{"formula": "Sc2TeSe", "sg": "P-6m2", "case": "neutral Se-on-Te antisite, 48-atom cell", "xc": "HSE12", "near-Fermi-level density of states (DOS, window half-width ≈ 0.4 eV) [states/eV per atom]": 0.428}
{"formula": "Co2PtNi2Al3", "sg": "Cmmm", "case": "neutral Al vacancy (14-fold site), 32-atom cell", "xc": "r2SCAN", "near-Fermi-level density of states (DOS, window half-width ≈ 0.4 eV) [states/eV per atom]": 0.872}
{"formula": "YCu₃Se₃", "sg": "R3̄", "case": "Zn(Cu), 1 out of 12", "xc": "HSE06", "remark": "doubtful: it includes the strain energy of another functional's geometry", "energy of substitution [eV]": 1.34}
{"formula": "CuGeO3", "case": "neutral Ge vacancy in a sheet, 30-atom cell", "xc": "r2SCAN+rVV10", "remark": "not the ground state; doubtful", "valence band maximum below the vacuum level [eV]": 6.98}
{"formula": "TiV₂ (1 1 0)", "sg": "I4/mmm", "case": "10.7 Å slab", "xc": "HSE06", "workfunction [eV]": 4.79}
{"formula": "Li₂HfBr₆", "sg": "P3̄1m", "case": "2D form, 2L", "xc": "r2SCAN+D3(BJ)", "EA [eV]": 3.84}
{"formula": "tungsten diarsenide", "sg": "C2/m", "xc": "rev-vdW-DF2", "near-Fermi-level density of states (DOS, window half-width ≈ 0.4 eV) [states/eV per atom]": 0.416}
{"formula": "RhZnSn (1 1 0)", "sg": "F4̄3m", "case": "8.6 Å slab", "xc": "HSE06", "workfunction [eV]": 4.37}
{"formula": "YScSb2", "sg": "P-3m1", "case": "neutral Sc vacancy, 36-atom cell, from the pure elements", "xc": "mBEEF", "remark": "doubtful: it includes the strain energy of another functional's geometry", "E_form [eV]": 4.36}
{"formula": "Sc₅Co₂Ag", "sg": "Fmmm", "case": "neutral Sc(Co), calculated in a cell of 32 atoms", "xc": "PBEsol", "near-Fermi-level density of states (DOS, window half-width ≈ 0.4 eV) [states/eV per atom]": 1.100}
{"formula": "K2PdS2", "sg": "Immm", "xc": "r2SCAN+D3(BJ)", "volume per atom [Å³/atom]": 23.5}
{"formula": "Sc₃Zr (112̄0)", "sg": "P6̄m2", "case": "4.9 Å slab", "xc": "HISS", "workfunction [eV]": 3.21}